Calculated properties

With DFT (r2SCAN), we obtain for WMoN (space group P2/m) a volume of 12.0 Å³ per atom.